Computed values

formula, space group, system, theory, remark, result
cubic zirconium oxysulfide, -, -, DFT (r2SCAN), -, magnetic moment per atom 0.0 Bohr magnetons per atom
Ge2SiSr2, Fmmm, -, DFT (r2SCAN), -, magnetic moment per atom 0.0 Bohr magnetons per atom
Zr2Ir3Pt3, P63/mmc, (10-11) surface, DFT (r2SCAN), -, γ_surf 2.5 J/m2
Ga2Te, P-3m1, -, r2SCAN+rVV10, -, enthalpy of formation -0.1 eV per atom
SrCrSnAs2, P4/nmm, -, DFT (r2SCAN), -, theoretical density 5.21 g cm⁻³; energy relative to competing phases 184 meV/atom; cohesive energy per atom 3.37 eV per atom; N(E_F) 0.43 per eV per atom
AlB4Mn, I-4m2, -, DFT (r2SCAN), -, theoretical density 4.31 g cm⁻³; energy relative to competing phases 128 meV/atom; cohesive energy per atom 5.34 eV per atom; N(E_F) 0.22 per eV per atom
Fe2MoO6Sc, R3, -, r2SCAN+U, -, spin-spiral energy gain over the lowest collinear state 7.4 meV per magnetic atom; spin-spiral twist rate q 161 ° per nm; real-space periodicity of the spiral magnetic order 22 Å; canting angle from collinear alignment of the spin spiral's closest spins that rotate relative to each other 57 °
IrO5Sc2, P2/m, -, DFT (r2SCAN), -, theoretical density 6.56 g cm⁻³; energy relative to competing phases 83 meV/atom; cohesive energy per atom 6.36 eV per atom; N(E_F) 0.16 per eV per atom
O3Sr2Zn, Pnma, -, DFT (r2SCAN), -, magnetic moment per atom 0.0 Bohr magnetons per atom
Fe4LaSi2, Cmmm, -, DFT (r2SCAN), -, volume 16 Å^3/atom
chalcopyrite AgAlSe2, I-42d, -, r2SCAN+rVV10, -, enthalpy of formation -0.7 eV per atom
OSeV, C2/m, -, r2SCAN+rVV10, -, volume 16 Å^3/atom
BaMnN3Ta, P21/c, -, DFT (r2SCAN), -, calculated minimum direct energy gap 1.89 eV
CuNi2O3, C2/m, -, "HSE06 fit to orders, Monte Carlo", "classical, and 571 K with the quantum factor", Néel temperature from HSE06 energy mapping 252 K
FeZnGaGe, P21/c, -, DFT (r2SCAN), -, theoretical density 7.16 g cm⁻³; cohesive energy per atom 3.20 eV per atom; N(E_F) 0.075 per eV per atom
C2O2Ta3, P-3m1, -, r2SCAN+rVV10, -, calculated band-gap energy 0.0 eV
Ca3Y2Sb4, R3, -, DFT (r2SCAN), -, theoretical density 4.79 g cm⁻³; energy relative to competing phases 63 meV/atom; cohesive energy per atom 4.00 eV per atom
CaMnBeP2, P-3m1, (01-13) surface, DFT (r2SCAN), -, γ_surf 0.7 J/m2
iron(III) sulfide, Cmc21, -, r2SCAN+rVV10, -, largest atom-resolved magnetic moment 3.31 Bohr magnetons; spontaneous magnetization 0.00 T; E(lowest non-FM order) − E(FM) -573 meV per magnetic atom
ordered K0.75Li0.25Ge0.5Si0.5, Pnma, (001) surface plane, DFT (r2SCAN), -, ionization potential 2.4 eV
Al3Co2, I4/mmm, -, DFT (r2SCAN), -, elastic shear modulus 101 GPa; Young's modulus of elasticity 251 GPa
H12O12ScY3, Pm, -, r2SCAN+rVV10, -, volume 8 Å^3/atom
Cu5Se3, P42/mnm, -, HSE06+D3, -, volume 16 Å^3/atom
AlCrGa2Ru4, I4/mmm, (116) surface plane, DFT (r2SCAN), -, WF 4.6 eV
Al3GeMn, Pmm2, -, DFT (r2SCAN), -, volume 17 Å^3/atom
Mg2MoO5, P-1, -, DFT (r2SCAN), -, enthalpy of formation -2.6 eV per atom
Ba3InSb4Sc, Pmn21, -, DFT (r2SCAN), -, volume 40 Å^3/atom
PdS2Ti, P-1, -, r2SCAN+rVV10, -, enthalpy of formation -1.1 eV per atom
Fe4GaPt3, I4/mmm, -, DFT (r2SCAN), -, largest atom-resolved magnetic moment 3.14 Bohr magnetons; spontaneous magnetization 1.36 T; magnitude of the spin polarisation of the Fermi-level density of states 61 %; E(lowest non-FM order) − E(FM) 67 meV per magnetic atom
BiMoO5Sm, P-1, -, r2SCAN+rVV10, -, volume 15 Å^3/atom
B4In3, Pmmm, -, DFT (r2SCAN), -, theoretical density 5.52 g cm⁻³; energy relative to competing phases 365 meV/atom; cohesive energy per atom 4.20 eV per atom; N(E_F) 0.29 per eV per atom
IrMg3O5, P-1, -, DFT (r2SCAN), -, volume 11 Å^3/atom